DFT results

At the r2SCAN+U level, CF₅FeO₃Sr₂ [P2₁/c, monoclinic] shows an electrons per atom (filled shells, Fe 3d) of 5.5, a band centre from the valence band top (filled shells, Fe 3d) of -6.02 eV, an electrons per atom (filled shells, C 2p) of 1.4, a band centre from the valence band top (filled shells, C 2p) of -5.70 eV, an electrons per atom (filled shells, O 2p) of 4.8 and a band centre from the valence band top (filled shells, O 2p) of -2.91 eV.

According to r²SCAN, Mo₃RbS₃ [P6₃/m, hexagonal] has a states at the Fermi level of 0.007 per eV per atom.

At the r2SCAN+rVV10 level, Cs4RbCl5 [I4/mmm] shows a calculated band gap of 5.39 eV.

At the r²SCAN level, FeMg₂Rh₄Zr [P4/mmm, tetragonal] shows a log moment slope with log volume of 0.44 and a hydrostatic bulk modulus of 166 GPa.

According to r2SCAN+rVV10, C₁₂H₂₀N₂O₆ [P1̄, triclinic] has a calculated least direct gap of 5.10 eV.

At the r²SCAN level, Fe₃PtRh₂ [P4/mmm, tetragonal] shows a resistivity times mean free path along worst axis of 24.6 ×10⁻¹⁶ Ω m².

According to r²SCAN, C₈H₁₂ClN₃O₃S [P2₁, monoclinic] has a r2SCAN gap without the coupling of 3.08 eV.

At the r²SCAN level, FeRh₆Ru [P4/mmm, tetragonal] shows a volume of 13.6 Å³ per atom.